{"formula": "magnesium thioaluminate (MgAl2S4)", "sg": "R-3m", "case": "two-dimensional crystal, 2-layer", "xc": "PBE+D3(BJ)", "hole effective mass m_h* harmonically averaged over directions [m0]": 0.671}
{"formula": "HfZrO2STe", "sg": "P21", "xc": "LDA", "hole effective mass m_h* harmonically averaged over directions [m0]": 0.560, "formation energy referenced to the P21 phases of Zr2O2STe and Hf2O2STe [meV atom⁻¹]": -0.104}